Calculated properties

V₅Cu (P2/m, #10) | PET-OMAD-S (machine-learned potential) | cell volume per atom 13 Å³ per atom